Computed values

TlCaVBr6 [C2/c, No. 15] | r²SCAN+U+rVV10 | EFG tensor eigenvalue Vzz for Tl -1.46 ×10²¹ V/m² | electric field gradient asymmetry η at the thallium nucleus 0.33 | EFG tensor eigenvalue Vzz for Ca 0.81 ×10²¹ V/m² | electric field gradient asymmetry η at the calcium nucleus 0.36 | modulus of the calcium nuclear quadrupole coupling e²Qq/h 0.794 MHz | Ca NQR frequency ν_NQR (highest line) 0.168 MHz
RbCeRuH6 [F-43m, No. 216] | r2SCAN | EFG tensor eigenvalue Vzz for Rb 0.00 ×10²¹ V/m² | EFG tensor eigenvalue Vzz for Ce 0.00 ×10²¹ V/m² | EFG tensor eigenvalue Vzz for Ru 0.00 ×10²¹ V/m² | EFG tensor eigenvalue Vzz for H 0.84 ×10²¹ V/m² | electric field gradient asymmetry η at the hydrogen nucleus 0.04 | modulus of the hydrogen nuclear quadrupole coupling e²Qq/h 0.058 MHz
Sc6AgAl2 [P42/mnm, No. 136] | r2SCAN | EFG tensor eigenvalue Vzz for Ag -1.06 ×10²¹ V/m² | electric field gradient asymmetry η at the silver nucleus 0.80 | EFG tensor eigenvalue Vzz for Al -0.68 ×10²¹ V/m² | electric field gradient asymmetry η at the aluminum nucleus 0.59 | modulus of the aluminum nuclear quadrupole coupling e²Qq/h 2.40 MHz | Al NQR frequency ν_NQR (highest line) 0.679 MHz
CaMg14Co [Pm, No. 6] | r2SCAN | EFG tensor eigenvalue Vzz for Ca -1.34 ×10²¹ V/m² | electric field gradient asymmetry η at the calcium nucleus 1 | modulus of the calcium nuclear quadrupole coupling e²Qq/h 1.32 MHz | Ca NQR frequency ν_NQR (highest line) 0.253 MHz | EFG tensor eigenvalue Vzz for Co 2.62 ×10²¹ V/m² | electric field gradient asymmetry η at the cobalt nucleus 0.88
HfMnGe [I4/mmm, No. 139] | r2SCAN | EFG tensor eigenvalue Vzz for Hf -7.29 ×10²¹ V/m² | electric field gradient asymmetry η at the hafnium nucleus 0.00 | modulus of the hafnium nuclear quadrupole coupling e²Qq/h 594 MHz | Hf NQR frequency ν_NQR (highest line) 127 MHz | EFG tensor eigenvalue Vzz for Mn -1.30 ×10²¹ V/m² | electric field gradient asymmetry η at the manganese nucleus 0.56
CaZn(AsO4)F [C2/c, No. 15] | r2SCAN | EFG tensor eigenvalue Vzz for F 6.76 ×10²¹ V/m² | electric field gradient asymmetry η at the fluorine nucleus 0.91
TlBa3IrO6 [R-3c, No. 167] | r2SCAN | EFG tensor eigenvalue Vzz for O -8.06 ×10²¹ V/m² | electric field gradient asymmetry η at the oxygen nucleus 0.63 | modulus of the oxygen nuclear quadrupole coupling e²Qq/h 4.99 MHz | O NQR frequency ν_NQR (highest line) 1.40 MHz
Y2Zr4Ga3C3 [C2/c, No. 15] | r2SCAN | EFG tensor eigenvalue Vzz for Y 4.76 ×10²¹ V/m² | electric field gradient asymmetry η at the yttrium nucleus 0.11
Sr2Ga3Ge4 [Cmce] | r2SCAN | EFG tensor eigenvalue Vzz for Sr -1.51 ×10²¹ V/m² | electric field gradient asymmetry η at the strontium nucleus 0.01 | modulus of the strontium nuclear quadrupole coupling e²Qq/h 11.1 MHz | Sr NQR frequency ν_NQR (highest line) 1.86 MHz
tin sesquiselenide [P-3m1, No. 164] | r²SCAN+rVV10 | EFG tensor eigenvalue Vzz for Sn -0.75 ×10²¹ V/m² | electric field gradient asymmetry η at the tin nucleus 0.00
Ni3AgO [Pm-3m, No. 221] | r2SCAN | EFG tensor eigenvalue Vzz for O 0.16 ×10²¹ V/m² | electric field gradient asymmetry η at the oxygen nucleus 0.00 | modulus of the oxygen nuclear quadrupole coupling e²Qq/h 0.101 MHz | O NQR frequency ν_NQR (highest line) 0.030 MHz
Na5AuSb2 [R-3m, No. 166] | r²SCAN+rVV10 | EFG tensor eigenvalue Vzz for Sb 12.9 ×10²¹ V/m² | electric field gradient asymmetry η at the antimony nucleus 0.00 | modulus of the antimony nuclear quadrupole coupling e²Qq/h 169 MHz | Sb NQR frequency ν_NQR (highest line) 50.7 MHz
NiPd3As8 [R-3] | r2SCAN | EFG tensor eigenvalue Vzz for Ni -2.33 ×10²¹ V/m² | electric field gradient asymmetry η at the nickel nucleus 0.00 | modulus of the nickel nuclear quadrupole coupling e²Qq/h 9.11 MHz | Ni NQR frequency ν_NQR (highest line) 4.55 MHz
Ca2PdAg [P4/mmm, No. 123] | r2SCAN | EFG tensor eigenvalue Vzz for Ca 0.06 ×10²¹ V/m² | electric field gradient asymmetry η at the calcium nucleus 0.00 | modulus of the calcium nuclear quadrupole coupling e²Qq/h 0.064 MHz | Ca NQR frequency ν_NQR (highest line) 0.014 MHz | EFG tensor eigenvalue Vzz for Pd 0.35 ×10²¹ V/m² | electric field gradient asymmetry η at the palladium nucleus 0.00
Ag6Au5Zn [C2/m, No. 12] | r2SCAN | EFG tensor eigenvalue Vzz for Zn 1.89 ×10²¹ V/m² | electric field gradient asymmetry η at the zinc nucleus 0.35 | modulus of the zinc nuclear quadrupole coupling e²Qq/h 5.57 MHz | Zn NQR frequency ν_NQR (highest line) 1.63 MHz
strontium orthotellurate [R-3, No. 148] | r2SCAN | EFG tensor eigenvalue Vzz for Te -0.54 ×10²¹ V/m² | electric field gradient asymmetry η at the tellurium nucleus 0.00 | EFG tensor eigenvalue Vzz for O 9.82 ×10²¹ V/m² | electric field gradient asymmetry η at the oxygen nucleus 0.21 | modulus of the oxygen nuclear quadrupole coupling e²Qq/h 6.08 MHz | O NQR frequency ν_NQR (highest line) 1.81 MHz
Ti4FePt5 [P4/mmm, No. 123] | r2SCAN | EFG tensor eigenvalue Vzz for Fe -3.53 ×10²¹ V/m² | electric field gradient asymmetry η at the iron nucleus 0.00
LaGd2Mg3CdIn2 [Amm2, No. 38] | r2SCAN | EFG tensor eigenvalue Vzz for La 8.70 ×10²¹ V/m² | electric field gradient asymmetry η at the lanthanum nucleus 0.82 | modulus of the lanthanum nuclear quadrupole coupling e²Qq/h 43.4 MHz | La NQR frequency ν_NQR (highest line) 8.63 MHz | EFG tensor eigenvalue Vzz for Gd -10.9 ×10²¹ V/m² | electric field gradient asymmetry η at the gadolinium nucleus 0.73
Y8As4PSe3 [R-3m, No. 166] | r2SCAN | EFG tensor eigenvalue Vzz for P -0.47 ×10²¹ V/m² | electric field gradient asymmetry η at the phosphorus nucleus 0.00 | EFG tensor eigenvalue Vzz for Se 1.30 ×10²¹ V/m² | electric field gradient asymmetry η at the selenium nucleus 0.93
Mg2Au3Bi [P4/mmm] | r2SCAN | EFG tensor eigenvalue Vzz for Mg 0.39 ×10²¹ V/m² | electric field gradient asymmetry η at the magnesium nucleus 0.00 | modulus of the magnesium nuclear quadrupole coupling e²Qq/h 1.88 MHz | Mg NQR frequency ν_NQR (highest line) 0.565 MHz | EFG tensor eigenvalue Vzz for Bi 11.1 ×10²¹ V/m² | electric field gradient asymmetry η at the bismuth nucleus 0.00
TaAsO4 [Pnna, No. 52] | r2SCAN | EFG tensor eigenvalue Vzz for Ta 44.3 ×10²¹ V/m² | electric field gradient asymmetry η at the tantalum nucleus 0.29 | modulus of the tantalum nuclear quadrupole coupling e²Qq/h 3398 MHz | Ta NQR frequency ν_NQR (highest line) 722 MHz | EFG tensor eigenvalue Vzz for As -26.9 ×10²¹ V/m² | electric field gradient asymmetry η at the arsenic nucleus 0.78
C18H13Cl2N3OS [P-1, No. 2] | r²SCAN+rVV10 | EFG tensor eigenvalue Vzz for O 17.6 ×10²¹ V/m² | electric field gradient asymmetry η at the oxygen nucleus 0.77 | modulus of the oxygen nuclear quadrupole coupling e²Qq/h 10.9 MHz | O NQR frequency ν_NQR (highest line) 3.00 MHz | EFG tensor eigenvalue Vzz for S 18.0 ×10²¹ V/m² | electric field gradient asymmetry η at the sulfur nucleus 0.93
CuAu-ordered Ga0.5Al0.5N [P-4m2, No. 115] | r2SCAN | EFG tensor eigenvalue Vzz for Ga -1.01 ×10²¹ V/m² | electric field gradient asymmetry η at the gallium nucleus 0.00 | modulus of the gallium nuclear quadrupole coupling e²Qq/h 4.17 MHz | Ga NQR frequency ν_NQR (highest line) 2.09 MHz | EFG tensor eigenvalue Vzz for Al 0.45 ×10²¹ V/m² | electric field gradient asymmetry η at the aluminum nucleus 0.00
YScMg4Zn2 [P-4m2, No. 115] | r2SCAN | EFG tensor eigenvalue Vzz for Zn 0.04 ×10²¹ V/m² | electric field gradient asymmetry η at the zinc nucleus 0.65 | modulus of the zinc nuclear quadrupole coupling e²Qq/h 0.122 MHz | Zn NQR frequency ν_NQR (highest line) 0.034 MHz